Compound	Symmetry	Functional	Result
orthorhombic Y3NbO7	C222_1	HSE06	calculated energy gap 4.41 eV
rhombohedral copper(I) hexafluorophosphate	R-3	r2SCAN	shear modulus of elasticity 5 GPa; elastic modulus (E) 13 GPa